Task: estimate the r2SCAN+D3(BJ) result for C2HgN2 in I-42d, tetragonal (+3% shear, axes [110] and [001]).
Answer: directional harmonic mean hole mass ⟨1/m_h*⟩⁻¹ 2.288 m_e, strain energy 0.244 meV/atom and shearing stress (τ) 0.124 GPa

Q: What does r2SCAN+D3(BJ)-ATM give for C12H12N2Te2 in P-1, triclinic (under 1.5 GPa pressure)?
A: The directional harmonic mean hole mass ⟨1/m_h*⟩⁻¹ is 1.032 m_e.

Q: What does r²SCAN give for Pb4SSe2Te in C2/m, monoclinic (under biaxial strain of +0.75% in the (001) plane) (remark: doubtful)?
A: The directional harmonic mean hole mass ⟨1/m_h*⟩⁻¹ is 0.153 m_e.

Q: What does r²SCAN give for SrBi2TiO6 in R3, rhombohedral (under 12 GPa pressure)?
A: The directional harmonic mean hole mass ⟨1/m_h*⟩⁻¹ is 2.708 m_e.